Calculated properties

tetragonal ordered Ta<sub>0.5</sub>Nb<sub>0.5</sub>P (space group No. 123)
functional: r2SCAN
remark: doubtful
average Fermi velocity: 6.586 10⁵ m/s

trigonal MoTaCN (space group No. 156)
functional: AM05
density of electronic states g(E) within roughly 0.2 eV on either side of the Fermi level: 0.400 states/eV per atom
average Fermi velocity: 3.317 10⁵ m/s

tetragonal lanthanum iridium silicide LaIrSi<sub>3</sub> (space group No. 107), biaxial ε<sub>∥</sub> = -2%, (001) plane
functional: PBEsol
out-of-plane strain normal to (001): 1.558 %

2H-SnS<sub>2</sub>, biaxial ε<sub>∥</sub> = -0.8%, (0001) plane
functional: MACE-MPA-0+D3(BJ) (machine-learned potential)
E<sub>strain</sub>: 1.618 meV atom⁻¹
average in-plane stress (σ<sub>xx</sub> + σ<sub>yy</sub>)/2 (tensile > 0): -1.492 GPa

tetragonal intermetallic Ti<sub>2</sub>MoRu (space group No. 123)
functional: PBE
atomic volume: 15.3 Å3/atom

tetragonal In<sub>3</sub>P<sub>2</sub>N (space group No. 119)
functional: PET-OMAD-S (machine-learned potential)
Hill shear modulus: 34.66 GPa
E<sub>VRH</sub>: 91.08 GPa
stiffness matrix element C11: 143.3 GPa
stiffness matrix element C12: 39.22 GPa
stiffness matrix element C13: 66.08 GPa
stiffness matrix element C33: 105.3 GPa

tetragonal Li<sub>2</sub>CN<sub>2</sub> (space group No. 139), uniaxially strained by +1% along [001]
functional: PBEsol
polycrystalline longitudinal sound velocity: 6.907 km/s
transverse sound velocity v<sub>t</sub> of the polycrystalline aggregate: 3.302 km/s
θ<sub>D</sub> from the mean sound velocity: 487.7 K

rhombohedral AlBN<sub>2</sub> (space group No. 160)
functional: PET-OMAD-S (machine-learned potential)
Hill shear modulus: 148.5 GPa
E<sub>VRH</sub>: 371.6 GPa
stiffness matrix element C11: 428.6 GPa
stiffness matrix element C12: 169.0 GPa
stiffness matrix element C13: 103.1 GPa
stiffness matrix element C33: 649.8 GPa